{"compound": "K2MoOCl5", "space_group": "Pnma", "method": "r2SCAN+U+rVV10", "computed E_gap [eV]": 2.89}
{"compound": "Pb1 S2 Tl2", "space_group": "No. 164", "method": "r2SCAN+rVV10", "real part ε_1 of the complex permittivity for 633 nm light": 19, "imaginary dielectric function ε_2(633 nm)": 7.7}
{"compound": "Cs3 O3 S1 V1", "space_group": "No. 11", "method": "r2SCAN+rVV10 shifted to the HSE06 gap", "direct absorption onset at α = 1 μm⁻¹ [eV]": 4.42, "computed onset energy in excess of the band gap E_g [eV]": 0.07, "direct absorption onset at α = 10 μm⁻¹ [eV]": 4.49, "α_direct at λ = 589 nm [per μm]": 0.00, "ideal PCE at 0.5 μm absorber thickness (direct transitions only) [%]": 0.0}
{"compound": "Cu2 Ga4 Ti3", "space_group": "No. 12", "method": "r2SCAN", "cell volume per atom [Å^3/atom]": 14.7}
{"compound": "B7 Co4 V3", "space_group": "No. 63", "method": "r2SCAN", "computed E_gap [eV]": 0.00}
{"compound": "Ba2 Ga12 Pt7", "space_group": "No. 174", "method": "r2SCAN", "Bader partial charge averaged over Ba sites [e]": 1.26, "Bader partial charge averaged over Pt sites [e]": -1.28, "Bader partial charge averaged over Ga sites [e]": 0.53}
{"compound": "Ag5 Cu3 F12", "space_group": "No. 189", "method": "r2SCAN+U", "ħω_p [eV]": 0.39, "root mean square (RMS) electron velocity on the Fermi surface [×10⁵ m/s]": 0.55, "ρ_0λ product [×10⁻¹⁶ Ω m²]": 192, "ω_p,min [eV]": 0.24, "ω_p,max [eV]": 0.58, "product of resistivity and electron mean free path along the most favourable axis [×10⁻¹⁶ Ω m²]": 92.3}
{"compound": "B2 Fe1 Mn2", "space_group": "No. 65", "method": "r2SCAN", "absorption cross section per particle volume (C_abs/V) for a small sphere immersed in water, 400 to 700 nm [μm²/μm³]": 17, "absorption cross section per particle volume (C_abs/V) for a small sphere immersed in water, 700 to 1350 nm [μm²/μm³]": 4.1}
{"compound": "Ba1 Hf1 S1 Se2", "space_group": "No. 123", "method": "r2SCAN + spin-orbit coupling", "valence-band spin splitting Δ_v [meV]": 0.00, "k-linear spin-splitting coefficient of the valence band [eV Å]": 0.00, "conduction-band spin-orbit splitting Δ_SO [eV]": 0.23, "conduction-band spin splitting [meV]": 0.00, "conduction-band spin-splitting constant α [eV Å]": 0.00}
{"compound": "Al3 Au1 Ir2 Zr3", "space_group": "No. 189", "method": "r2SCAN", "CIELAB lightness": 80, "a* coordinate in CIELAB color space": -4, "CIELAB b*": 5, "CIE 1976 a,b chroma": 6}
{"compound": "BaFe4InO7", "space_group": "P21", "method": "r2SCAN+U", "m*_DOS (electrons) [m0]": 0.25, "effective DOS N_c (T = 300 K) [per cm³]": 3.1e+18, "energy separation to the next conduction band of the same spin [eV]": 1.24, "energy of the opposite-spin conduction band minimum above the CBM [eV]": 0.16, "hole effective mass m_h* [m0]": 24, "DOS effective mass m*_DOS (holes) [m0]": 16}
{"compound": "Ni2 P2 Sr1 Y1", "space_group": "No. 164", "method": "r2SCAN", "resistivity × MFP, worst axis [×10⁻¹⁶ Ω m²]": 289}
{"compound": "Cr1 Cu3 O16 P4", "space_group": "No. 6", "method": "r2SCAN", "E above hull [meV atom⁻¹]": 92, "atomization energy per atom [eV/atom]": 4.86, "ρ [g/cm³]": 3.62}
{"compound": "O1 Ti4 Zn2", "space_group": "No. 227", "method": "r2SCAN", "⟨V_Bader⟩(Ti) [Å3]": 11.9, "⟨V_Bader⟩(Zn) [Å3]": 19.1, "⟨V_Bader⟩(O) [Å3]": 10.4}
{"compound": "(NH4)3Zr2(SO4)F9·2H2O", "space_group": "No. 12", "method": "r2SCAN+rVV10", "⟨V_Bader⟩(N) [Å3]": 14.2, "⟨V_Bader⟩(H) [Å3]": 2.3, "⟨V_Bader⟩(Zr) [Å3]": 9.3, "⟨V_Bader⟩(S) [Å3]": 3.5, "⟨V_Bader⟩(O) [Å3]": 16.4, "⟨V_Bader⟩(F) [Å3]": 13.4}
{"compound": "Ba1 Sb2 Te4", "space_group": "No. 43", "method": "r2SCAN+rVV10", "barycentre of the filled part of the Te 5s band referenced to the valence band edge E_v [eV]": -10.52, "n(Te 5p) per atom summed over filled states": 4.6, "barycentre of the filled part of the Te 5p band referenced to the valence band edge E_v [eV]": -1.94}